First-principles data

| Formula | Space group | Theory | Result |
|---|---|---|---|
| Y<sub>2</sub>MnFeO<sub>6</sub> | P2<sub>1</sub>/c | r2SCAN+U | energy offset ΔE to the next same-spin valence band 0.90 eV |
| Ca<sub>3</sub>AuGa<sub>3</sub>Sn<sub>2</sub> | P-62m | r²SCAN | average Bader volume of Ca 14.3 Å3; average Bader volume of Au 28.7 Å3; average Bader volume of Ga 21.8 Å3; average Bader volume of Sn 36.0 Å3 |
| Ti<sub>6</sub>PtAs<sub>2</sub> | P-62m | r²SCAN | 4p orbital population per As atom (occupied states) 3.9; occupied As 4p band center relative to the Fermi level -4.12 eV |
| CH<sub>6</sub>O<sub>8</sub>P<sub>2</sub>Pu | P2<sub>1</sub>/c | r2SCAN+rVV10 | shortest H–O distance 0.97 Å; shortest H–C distance 1.09 Å; shortest P–O distance 1.53 Å; shortest Pu–O distance 2.22 Å |
| bismuth scandium oxide (BiScO<sub>3</sub>) | R3c | r2SCAN shifted to the HSE06 gap+SOC | index of refraction at 589 nm for light polarized perpendicular to the c-axis 2.45; RI at 589 nm (along c) 2.38 |
| Y<sub>3</sub>ZnIn<sub>2</sub> | P4/mmm | r²SCAN | imaginary part of the interband dielectric function at 0.5 eV 16; imaginary part of the interband dielectric function at 0.75 eV 19; imaginary part of the interband dielectric function at 1 eV 24; imaginary part of the interband dielectric function at 1.25 eV 32; imaginary part of the interband dielectric function at 1.5 eV 32; imaginary part of the interband dielectric function at 2 eV 26 |
| K<sub>3</sub>Sn<sub>2</sub>Br<sub>7</sub> | I4/mmm | r2SCAN+rVV10 shifted to the HSE06 gap | long-wavelength index of refraction 2.25; optical dielectric constant 5.05; 589 nm refractive index 2.42; double refraction at long wavelengths 0.319; birefringence at a wavelength of 589 nm 0.266; direct absorption edge (α = 1 μm⁻¹) 1.24 eV |
| La<sub>2</sub>Cu<sub>2</sub>GeSi | P-6m2 | r²SCAN | DOS at the Fermi level 0.24 per eV per atom |
| Ba<sub>2</sub>MoO<sub>5</sub> | I4mm | r²SCAN | effective mass of electrons in the (001) plane 4.3 m0; electron mass parallel to the c-axis 2.4 m0 |
| Ag<sub>5</sub>PdTe<sub>6</sub> | C2/m | r2SCAN+rVV10 | 5p orbital population per Te atom (occupied states) 4.5; occupied Te 5p band center relative to the Fermi level -3.02 eV |
| K<sub>2</sub>MnHf<sub>2</sub>Se<sub>6</sub> | C2/m | r2SCAN+rVV10 | calculated band gap 1.37 eV |
| HfNb3(PO4)6 | R3 | HSE06 | calculated band gap 0.90 eV |
| Sr<sub>4</sub>CaCr<sub>2</sub>O<sub>6</sub>S<sub>2</sub> | P-4m2 | r2SCAN shifted to the HSE06 gap | index of refraction at 589 nm for light polarized perpendicular to the c-axis 2.06; RI at 589 nm (along c) 2.08 |
| Ni14CuSn | Amm2 | r²SCAN | DOS(E<sub>F</sub>) (with SOC) 1.13 per eV per atom |
| Pd<sub>2</sub>AgGa<sub>8</sub> | C2/m | r²SCAN | average Bader volume of Pd 19.1 Å3; average Bader volume of Ag 20.1 Å3; average Bader volume of Ga 17.2 Å3 |
| La7RhPt4 | Cm | r²SCAN | DOS at the Fermi level 0.71 per eV per atom |